Calculated properties

1. Zr5AgIn3 (space group P63/mcm), r2SCAN structure: LAK v_F (Fermi-surface average) 3.18 ×10⁵ m/s
2. Cu3Au-type TiPt3, r2SCAN structure: DFT (r2SCAN) v_F (Fermi-surface average) 4.83 ×10⁵ m/s
3. Mg2 Tl1 (space group P-62m, no. 189), r2SCAN structure: DFT (PBEsol) v_F (Fermi-surface average) 9.22 ×10⁵ m/s
4. Hf1 Ni3 (space group R-3m, no. 166), r2SCAN structure: DFT (r2SCAN) v_F (Fermi-surface average) 4.30 ×10⁵ m/s
5. C15 HfW2 (space group Fd-3m, no. 227), r2SCAN structure: DFT (r2SCAN) v_F (Fermi-surface average) 7.03 ×10⁵ m/s
6. Al1 Pt1 Zr1 (space group P-62m, no. 189), r2SCAN structure: DFT (r2SCAN) v_F (Fermi-surface average) 3.75 ×10⁵ m/s
7. CaRh2B2 (space group Fddd), r2SCAN structure, axes a < b < c: hybrid DFT (HSE06) v_F (Fermi-surface average) 5.26 ×10⁵ m/s
8. ZrCo3B2 (space group P6/mmm), r2SCAN structure: DFT (PBEsol) (remark: the lattice has imaginary phonons at 295 K in one or more functionals) v_F (Fermi-surface average) 4.31 ×10⁵ m/s
9. W2N (space group I41/amd), r2SCAN structure: DFT (PBEsol) (remark: the lattice has imaginary phonons at 295 K in one or more functionals) v_F (Fermi-surface average) 5.32 ×10⁵ m/s
10. Ir3 Si1 (space group I4/mcm, no. 140), r2SCAN structure: DFT (r2SCAN) v_F (Fermi-surface average) 2.61 ×10⁵ m/s
11. MnP-type palladium monogermanide (space group Pnma, no. 62), r2SCAN structure, axes b < a < c: r2SCAN+SOC v_F (Fermi-surface average) 8.14 ×10⁵ m/s
12. Pt8 Ti1 (space group I4/mmm, no. 139), r2SCAN structure: hybrid DFT (HSE06) v_F (Fermi-surface average) 6.61 ×10⁵ m/s
13. Bi2 O4 Pd1 (space group I4cm, no. 108), r2SCAN structure: DFT (PBEsol) (remark: it has a gap, or nearly one, in some functional, so may be no metal) v_F (Fermi-surface average) 3.64 ×10⁵ m/s
14. Au1 Lu2 (space group Pnma, no. 62), r2SCAN structure, axes b < a < c: r2SCAN+SOC v_F (Fermi-surface average) 3.22 ×10⁵ m/s
15. Hf6NiSb2 (space group P-62m), r2SCAN structure: DFT (r2SCAN) v_F (Fermi-surface average) 4.12 ×10⁵ m/s
16. C49 HfSi2 (space group Cmcm), r2SCAN structure, axes c < a < b: DFT (PBEsol) v_F (Fermi-surface average) 6.69 ×10⁵ m/s
17. Heusler Ni2ScAl, r2SCAN structure: DFT (PBEsol) v_F (Fermi-surface average) 5.19 ×10⁵ m/s
18. alpha-ThSi2-type lanthanum disilicide (space group I4_1/amd, no. 141), r2SCAN structure: hybrid DFT (HSE06) v_F (Fermi-surface average) 8.44 ×10⁵ m/s
19. Ir7 Sc4 Si6 (space group Im-3m, no. 229), r2SCAN structure: DFT (PBEsol) v_F (Fermi-surface average) 3.30 ×10⁵ m/s
20. Sn3 Zn1 Zr5 (space group P6_3/mcm, no. 193), r2SCAN structure: DFT (r2SCAN) v_F (Fermi-surface average) 3.36 ×10⁵ m/s
21. antiperovskite La3InC, r2SCAN structure: LAK v_F (Fermi-surface average) 2.94 ×10⁵ m/s
22. Ca1 Pt2 (space group P6_3/mmc, no. 194), r2SCAN structure: DFT (r2SCAN) v_F (Fermi-surface average) 4.16 ×10⁵ m/s
23. NiAs-type palladium monotelluride, r2SCAN structure: LAK v_F (Fermi-surface average) 7.26 ×10⁵ m/s
24. Ca1 In4 Ir1 (space group Pmma, no. 51), r2SCAN structure, axes b < c < a: LAK v_F (Fermi-surface average) 7.77 ×10⁵ m/s
25. Ga1 Pd2 Y1 (space group Pnma, no. 62), r2SCAN structure, axes c < b < a: LAK v_F (Fermi-surface average) 4.30 ×10⁵ m/s
26. Ca2 Cu2 Ga1 (space group Immm, no. 71), r2SCAN structure, axes a < b < c: r2SCAN+SOC v_F (Fermi-surface average) 6.66 ×10⁵ m/s
27. ordered Mg0.75Hg0.25 (space group R32, no. 155), r2SCAN structure: hybrid DFT (HSE06) v_F (Fermi-surface average) 8.04 ×10⁵ m/s
28. Au1 Ca3 (space group Pnma, no. 62), r2SCAN structure, axes c < a < b: hybrid DFT (HSE06) v_F (Fermi-surface average) 4.78 ×10⁵ m/s
29. P1 Rh1 Ta1 (space group Pnma, no. 62), r2SCAN structure, axes b < a < c: hybrid DFT (HSE06) v_F (Fermi-surface average) 4.00 ×10⁵ m/s
30. anti-NiAs-type rhodium monoboride, r2SCAN structure: LAK v_F (Fermi-surface average) 8.67 ×10⁵ m/s
31. As1 Cu1 Si1 Zr1 (space group P4/nmm, no. 129), r2SCAN structure: DFT (r2SCAN) v_F (Fermi-surface average) 7.06 ×10⁵ m/s
32. Lu3 Pt4 (space group R-3, no. 148), r2SCAN structure: r2SCAN+SOC v_F (Fermi-surface average) 4.63 ×10⁵ m/s